Q: What does HSE give for tetragonal BaPr2PdO5 in #127 (remark: without spin-orbit coupling)?
A: The HSE06 Fermi surface complexity factor for electrons is 5.1, the effective mass m* of electrons along the axis of smallest mass from the HSE06 hybrid functional is 2.19 m₀, the HSE06 electron effective mass along the heaviest direction is 3.31 m₀, the smallest HSE06 direct gap between the first and second conduction bands near the band edge is 0.00 eV, the assured HSE06 conduction-band complexity factor is 5.1 and the assured m*_DOS,e (HSE06) is 7.27 m₀.

Q: What does HSE give for alpha-magnesium orthogermanate?
A: The HSE06 Fermi surface complexity factor for electrons is 1, the effective mass m* of electrons along the axis of smallest mass from the HSE06 hybrid functional is 0.37 m₀, the HSE06 electron effective mass along the heaviest direction is 0.43 m₀, the smallest HSE06 direct gap between the first and second conduction bands near the band edge is 1.52 eV, the assured HSE06 conduction-band complexity factor is 1 and the assured m*_DOS,e (HSE06) is 0.39 m₀.

Q: What does HSE give for AuPO4 in C2/c?
A: The HSE06 Fermi surface complexity factor for electrons is 1, the effective mass m* of electrons along the axis of smallest mass from the HSE06 hybrid functional is 3.86 m₀, the HSE06 electron effective mass along the heaviest direction is 6.42 m₀, the smallest HSE06 direct gap between the first and second conduction bands near the band edge is 0.31 eV, the assured HSE06 conduction-band complexity factor is 1 and the assured m*_DOS,e (HSE06) is 4.15 m₀.

Task: estimate the HSE result for rutile GeO2 in P42/mnm.
Answer: HSE06 Fermi surface complexity factor for electrons 1, effective mass m* of electrons along the axis of smallest mass from the HSE06 hybrid functional 0.24 m₀, HSE06 electron effective mass along the heaviest direction 0.31 m₀, assured HSE06 conduction-band complexity factor 1, assured m*_DOS,e (HSE06) 0.28 m₀ and minimum direct CB1–CB2 splitting near the CBM (HSE06, up to 5 eV) 4.15 eV

Task: estimate the HSE result for orthorhombic beryllium aluminate in #62.
Answer: HSE06 Fermi surface complexity factor for electrons 1, effective mass m* of electrons along the axis of smallest mass from the HSE06 hybrid functional 0.41 m₀, HSE06 electron effective mass along the heaviest direction 0.46 m₀, smallest HSE06 direct gap between the first and second conduction bands near the band edge 1.72 eV, assured HSE06 conduction-band complexity factor 1 and assured m*_DOS,e (HSE06) 0.43 m₀

Task: estimate the HSE result for weberite-type Pr3NbO7 (remark: without spin-orbit coupling).
Answer: HSE06 Fermi surface complexity factor for electrons 4.6, effective mass m* of electrons along the axis of smallest mass from the HSE06 hybrid functional 0.93 m₀, smallest HSE06 direct gap between the first and second conduction bands near the band edge 0.18 eV, assured HSE06 conduction-band complexity factor 3.9, assured m*_DOS,e (HSE06) 5.76 m₀ and minimum direct CB1–CB2 splitting near the CBM (HSE06, up to 5 eV) 0.18 eV

Task: estimate the HSE result for CaSn(BO3)2 in R-3.
Answer: HSE06 Fermi surface complexity factor for electrons 1, effective mass m* of electrons along the axis of smallest mass from the HSE06 hybrid functional 0.58 m₀, HSE06 electron effective mass along the heaviest direction 1.24 m₀, smallest HSE06 direct gap between the first and second conduction bands near the band edge 2.7 eV, assured HSE06 conduction-band complexity factor 1 and assured m*_DOS,e (HSE06) 0.71 m₀

Task: estimate the HSE result for PX-phase lead titanate.
Answer: HSE06 Fermi surface complexity factor for electrons 1.1, effective mass m* of electrons along the axis of smallest mass from the HSE06 hybrid functional 1.06 m₀, HSE06 electron effective mass along the heaviest direction 1.68 m₀, smallest HSE06 direct gap between the first and second conduction bands near the band edge 0.20 eV, assured HSE06 conduction-band complexity factor 1.1 and assured m*_DOS,e (HSE06) 1.51 m₀